Simulation summary

| Compound | Symmetry | Functional | Remark | m$_{e}$* [m0] |
|---|---|---|---|---|
| PbB$_{2}$O$_{3}$F$_{2}$ | P31m | TASK | - | 1.09 |
| Ca$_{4}$Tl$_{4}$S$_{4}$Br$_{3}$Cl | R3m | r2SCAN+rVV10 | - | 1.15 |
| TlCdFBr$_{2}$ | P2$_{1}$/m | r2SCAN+rVV10 | - | 0.54 |
| cesium manganese indium chloride CsMnInCl$_{6}$ | P312 | r²SCAN | - | 1.03 |
| Cs$_{2}$Na$_{2}$Tl$_{2}$BiSb | Pm | PBEsol | doubtful: the gap is so narrow that the bands may be inverted | 0.32 |
| BaSb$_{2}$O$_{4}$ | C2/m | PBEsol+D3 | - | 2.51 |
| Cu$_{2}$SiSeTe$_{2}$ | Cmc2$_{1}$ | BEEF-vdW | doubtful | 0.45 |
| Ni2V2O7 | C2/c | r²SCAN | not the ground state | 2.13 |